RPBE on rescaled rev-vdW-DF2 geometries gives a single Hf_Si defect 0.5 Å beneath the Si-terminated t-WSi2(112) surface (remark: the same calculation in rev-vdW-DF2 missed its lab check on pure metals) a substitution energy (Hf taken from solid Hf, Si returned to solid Si) of 0.09 eV and a segregation energy (from the like site 4.4 Å deep, negative if this site is favored) of -1.19 eV.

BEEF-vdW on rescaled rev-vdW-DF2 geometries predicts that Zr in place of one Si atom 4.6 Å below the Si-terminated NiSi2(111) surface (remark: the same calculation in rev-vdW-DF2 missed its lab check on pure metals) has a substitution energy (Zr taken from solid Zr, Si returned to solid Si) of 0.16 eV.

BEEF-vdW on rescaled rev-vdW-DF2 geometries predicts that substitutional O at the Ir site 2.3 Å below the Al/Ir-terminated IrAl(110) surface (O moves off-site on relaxation) (remark: the same calculation in rev-vdW-DF2 missed its lab check on pure metals; metastable, as the impurity lies over 1 eV lower away from the site) has a substitution energy (O taken from gaseous H2O minus H2, Ir returned to solid Ir) of 2.24 eV and a segregation energy (from the like site 4.4 Å deep, negative if this site is favored) of -0.33 eV.

r²SCAN+rVV10 on rescaled rev-vdW-DF2 geometries predicts that substitutional Si at the Rh site 0.2 Å below the Al/Rh-terminated RhAl(110) surface (remark: the same calculation in rev-vdW-DF2 missed its lab check on pure metals) has a substitution energy (Si taken from solid Si, Rh returned to solid Rh) of 1.66 eV and a segregation energy (from the like site 4.3 Å deep, negative if this site is favored) of -2.09 eV.

BEEF-vdW on rescaled rev-vdW-DF2 geometries predicts that substitutional Ag at a site 3.9 Å below the Pd(100) surface (remark: the same calculation in rev-vdW-DF2 missed its lab check on pure metals) has a substitution energy (Ag taken from solid Ag, Pd returned to solid Pd) of -0.06 eV.

BEEF-vdW on rescaled rev-vdW-DF2 geometries predicts that substitutional Mo at the Ru site 2.2 Å below the Ru/Si-terminated (110) surface of CsCl-type RuSi (remark: the same calculation in rev-vdW-DF2 missed its lab check on pure metals) has a substitution energy (Mo taken from solid Mo, Ru returned to solid Ru) of 1.40 eV and a segregation energy (from the like site 4.2 Å deep, negative if this site is favored) of 0.30 eV.

BEEF-vdW on rescaled rev-vdW-DF2 geometries gives Al in place of one Ta atom 1.3 Å below the Al-terminated Al3Ta(110) surface (remark: the same calculation in rev-vdW-DF2 missed its lab check on pure metals) a substitution energy (Al taken from solid Al, Ta returned to solid Ta) of 1.45 eV and a segregation energy (from the like site 4.0 Å deep, negative if this site is favored) of -0.53 eV.

RPBE on rescaled rev-vdW-DF2 geometries gives substitutional W at the Si site 4.4 Å below the Co/Si-terminated CoSi(100) surface (remark: the same calculation in rev-vdW-DF2 missed its lab check on pure metals; the clean slab may be magnetic) a substitution energy (W taken from solid W, Si returned to solid Si) of 2.09 eV.

RPBE on rescaled rev-vdW-DF2 geometries predicts that Al in place of one Ni atom in the top plane of the ferromagnetic Ni(111) surface (remark: the same calculation in rev-vdW-DF2 missed its lab check on pure metals) has a substitution energy (Al taken from solid Al, Ni returned to ferromagnetic solid Ni) of -1.57 eV and a segregation energy (from the like site 4.0 Å deep, negative if this site is favored) of -0.11 eV.

BEEF-vdW on rescaled rev-vdW-DF2 geometries predicts that substitutional Sn on one Si site 0.6 Å below the Si-terminated C54-TiSi2(111) surface (crystal axes a, b, c in order of increasing length) (remark: the same calculation in rev-vdW-DF2 missed its lab check on pure metals; the clean surface is partly reconstructed) has a substitution energy (Sn taken from solid α-Sn, Si returned to solid Si) of 0.20 eV and a segregation energy (from the like site 4.4 Å deep, negative if this site is favored) of -1.31 eV.

rev-vdW-DF2 gives N-substituted Mo(100) (one host atom replaced in the top layer) (N moves off-site on relaxation) (remark: this method missed its lab check on pure metals; metastable, as the impurity lies lower away from the site) a substitution energy (N taken from gaseous NH3 minus 3/2 H2, Mo returned to solid Mo) of -0.53 eV and a segregation energy (from the like site 4.6 Å deep, negative if this site is favored) of -2.78 eV.

r²SCAN+rVV10 on rescaled rev-vdW-DF2 geometries predicts that Sn-substituted RuAl(100) (Al-terminated, one Al → Sn, site depth 5.8 Å) (remark: the same calculation in rev-vdW-DF2 missed its lab check on pure metals) has a substitution energy (Sn taken from solid α-Sn, Al returned to solid Al) of 1.33 eV.

r²SCAN+rVV10 on rescaled rev-vdW-DF2 geometries gives Ge in place of one Ta atom 0.6 Å below the N-terminated ε-TaN(10-11) surface (Ge relaxes off the site) (remark: the same calculation in rev-vdW-DF2 missed its lab check on pure metals) a substitution energy (Ge taken from solid Ge, Ta returned to solid Ta) of 1.70 eV.

RPBE on rescaled rev-vdW-DF2 geometries gives Al/Co-terminated CoAl(110) with one outermost Al atom replaced by Ni (remark: the same calculation in rev-vdW-DF2 missed its lab check on pure metals) a substitution energy (Ni taken from ferromagnetic solid Ni, Al returned to solid Al) of 1.66 eV and a segregation energy (from the like site 4.1 Å deep, negative if this site is favored) of -0.05 eV.

rev-vdW-DF2 gives substitutional Ti at the Sc site 4.9 Å below the Al/Sc-terminated Al3Sc(111) surface (remark: this method missed its lab check on pure metals) a substitution energy (Ti taken from solid Ti, Sc returned to solid Sc) of 0.33 eV.

r²SCAN+rVV10 on rescaled rev-vdW-DF2 geometries predicts that substitutional As at a site 1.8 Å below the Ir(100) surface (remark: the same calculation in rev-vdW-DF2 missed its lab check on pure metals; the real surface reconstructs, unlike this one; metastable, as a structure with a displaced host atom lies lower) has a substitution energy (As taken from gaseous AsH3 minus 3/2 H2, Ir returned to solid Ir) of 0.81 eV and a segregation energy (from the like site 3.8 Å deep, negative if this site is favored) of -0.19 eV.

rev-vdW-DF2 gives Ti in place of one Si atom 2.1 Å below the Sc-terminated ScSi(010) surface (axes c < a < b, Ti relaxes off the site) (remark: this method missed its lab check on pure metals; a host atom moved far off its site) a substitution energy (Ti taken from solid Ti, Si returned to solid Si) of 2.94 eV.

r²SCAN+rVV10 on rescaled rev-vdW-DF2 geometries predicts that the Sn_Nb defect 0.7 Å beneath the Si-terminated (10-12) surface of NbSi2 (Sn moves off-site on relaxation) (remark: the same calculation in rev-vdW-DF2 missed its lab check on pure metals) has a substitution energy (Sn taken from solid α-Sn, Nb returned to solid Nb) of 1.66 eV and a segregation energy (from the like site 4.1 Å deep, negative if this site is favored) of -3.25 eV.

RPBE on rescaled rev-vdW-DF2 geometries predicts that the P_Pt defect 1.0 Å beneath the Si-terminated (011) surface of PtSi (lattice constants ordered b < a < c, phosphorus displaced from the site upon relaxation) (remark: the same calculation in rev-vdW-DF2 missed its lab check on pure metals) has a substitution energy (P taken from gaseous PH3 minus 3/2 H2, Pt returned to solid Pt) of 1.58 eV and a segregation energy (from the like site 4.0 Å deep, negative if this site is favored) of -1.12 eV.

rev-vdW-DF2 predicts that substitutional Br at a site 2.2 Å below the W(110) surface (remark: this method missed its lab check on pure metals) has a substitution energy (Br taken from gaseous HBr minus ½ H2, W returned to solid W) of 4.71 eV and a segregation energy (from the like site 4.4 Å deep, negative if this site is favored) of 0.01 eV.

BEEF-vdW on rescaled rev-vdW-DF2 geometries gives Ge in place of one Ta atom 3.3 Å below the Si-terminated TaSi2(10-12) surface (remark: the same calculation in rev-vdW-DF2 missed its lab check on pure metals; metastable, as a structure with a displaced host atom lies lower) a substitution energy (Ge taken from solid Ge, Ta returned to solid Ta) of 4.13 eV and a segregation energy (from the like site 4.2 Å deep, negative if this site is favored) of -0.37 eV.

BEEF-vdW on rescaled rev-vdW-DF2 geometries gives substitutional Ta at a lattice site 0.8 Å below the stepped Ru(10-15) surface (remark: the same calculation in rev-vdW-DF2 missed its lab check on pure metals) a substitution energy (Ta taken from solid Ta, Ru returned to solid Ru) of -1.03 eV and a segregation energy (from the like site 3.9 Å deep, negative if this site is favored) of -0.12 eV.

RPBE on r²SCAN geometries gives Ir on Ru's site in amorphous Ru50Ta50 (mean over sites) (remark: not checked against measurements; a learned potential made the glass; only 2 sites gave a value) a substitution energy (against bulk Ir and bulk Ru) of -0.62 eV.

RPBE on rescaled rev-vdW-DF2 geometries predicts that N in place of one Co atom 4.0 Å below the ferromagnetic Co(0001) surface (N relaxes off the site) (remark: the same calculation in rev-vdW-DF2 missed its lab check on pure metals) has a substitution energy (N taken from gaseous NH3 minus 3/2 H2, Co returned to ferromagnetic solid Co) of 3.06 eV.

rev-vdW-DF2 gives substitutional Br at a site 2.3 Å below the Pt(111) surface (remark: this method missed its lab check on pure metals) a substitution energy (Br taken from gaseous HBr minus ½ H2, Pt returned to solid Pt) of 2.52 eV and a segregation energy (from the like site 4.6 Å deep, negative if this site is favored) of -0.32 eV.

BEEF-vdW on rescaled rev-vdW-DF2 geometries gives substitutional Br at the Ni site 2.1 Å below the Al/Ni-terminated NiAl(110) surface (remark: the same calculation in rev-vdW-DF2 missed its lab check on pure metals; metastable, as a structure with a displaced host atom lies over 1 eV lower) a substitution energy (Br taken from gaseous HBr minus ½ H2, Ni returned to ferromagnetic solid Ni) of 4.32 eV and a segregation energy (from the like site 4.2 Å deep, negative if this site is favored) of -0.79 eV.

rev-vdW-DF2 gives Cl-substituted CoSi2(111) (Si-terminated, one Si → Cl, site depth 1.5 Å) (remark: this method missed its lab check on pure metals; the thin clean slab is slightly more stable with its upper planes slid; metastable, as the impurity lies over 1 eV lower away from the site) a substitution energy (Cl taken from gaseous HCl minus ½ H2, Si returned to solid Si) of 3.02 eV and a segregation energy (from the like site 6.1 Å deep, negative if this site is favored) of 0.03 eV.

r²SCAN+rVV10 on rescaled rev-vdW-DF2 geometries gives substitutional F at a lattice site 4.5 Å below the stepped Rh(211) surface (remark: the same calculation in rev-vdW-DF2 missed its lab check on pure metals; the slab may have a lower magnetic state) a substitution energy (F taken from gaseous HF minus ½ H2, Rh returned to solid Rh) of 3.54 eV.

rev-vdW-DF2 gives substitutional Hf at a site 2.2 Å below the Ti(0001) surface (remark: this method missed its lab check on pure metals; magnetic, but relaxed without spin) a substitution energy (Hf taken from solid Hf, Ti returned to solid Ti) of 0.20 eV.

r²SCAN predicts that Cu on Ti's site in amorphous Ti42Si8N50 (mean over sites) (remark: not checked against measurements; a learned potential made the glass) has a substitution energy (against bulk Cu and bulk Ti) of 2.69 eV.

RPBE on rescaled rev-vdW-DF2 geometries gives Ni in place of one Ti atom 1.3 Å below the Al-terminated Al3Ti(110) surface (remark: the same calculation in rev-vdW-DF2 missed its lab check on pure metals) a substitution energy (Ni taken from ferromagnetic solid Ni, Ti returned to solid Ti) of 1.06 eV and a segregation energy (from the like site 4.0 Å deep, negative if this site is favored) of 0.29 eV.

BEEF-vdW on rescaled rev-vdW-DF2 geometries predicts that Ni/Si-terminated NiSi(010) with one Ni atom 5.0 Å below the surface replaced by Ti (lattice constants ordered b < a < c) (remark: the same calculation in rev-vdW-DF2 missed its lab check on pure metals) has a substitution energy (Ti taken from solid Ti, Ni returned to ferromagnetic solid Ni) of 1.28 eV.